First-principles data

compound	space group	case	method	result
rutile MoO2	-	-	mBEEF	DOS within ~0.2 eV of E_F 0.201 states/eV per atom; spin polarization near the Fermi level 100 %; maximum local spin moment 1.902 μB
Rh3Zn	Pm-3m	-	r²SCAN	DOS within ~0.2 eV of E_F 1.085 states/eV per atom; mean Fermi velocity ⟨v_F⟩ 3.467 10⁵ m/s; isotropically averaged Drude plasma energy 6.077 eV; ⟨ρλ⟩ (orientational average) 6.337 10⁻¹⁶ Ω m²
Hf4AlC2Se	P-6m2	-	r²SCAN	DOS within ~0.2 eV of E_F 0.180 states/eV per atom
AgLaCuGa2	I-4m2	fixed MgLaCuGa2 cell	AM05	DOS within ~0.2 eV of E_F 0.766 states/eV per atom
InGaNBi	Pm	-	r²SCAN	DOS within ~0.2 eV of E_F 0.177 states/eV per atom
TiCu2Al	Fm-3m	+2% biaxial strain in the (110) plane, other dimensions held	r2SCAN-L	DOS within ~0.2 eV of E_F 0.445 states/eV per atom; mean Fermi velocity ⟨v_F⟩ 4.771 10⁵ m/s; strain-induced change in total energy 10.04 meV atom⁻¹; direction-averaged in-plane stress σ_ip (positive for tension) 6.020 GPa
Lu2NS	P63/mmc	-	r²SCAN	DOS within ~0.2 eV of E_F 0.317 states/eV per atom
B3N2As	P3m1	pressurized to 2 GPa	HSE06	DOS within ~0.2 eV of E_F 0.057 states/eV per atom